DFT results

ScZrZn2 (Fm-3m), (110) surface, 9.3 Å film by HSE12s+SOC -> average DOS within approximately ±0.2 eV of the Fermi level 0.697 states/eV per atom